r2SCAN gives Al2 Hf1 Ni2 Pd2 Ti1 (space group Pmn21) (2/2 superlattice) a mean distance from Ti to its 8 nearest neighbours of 2.616 Å.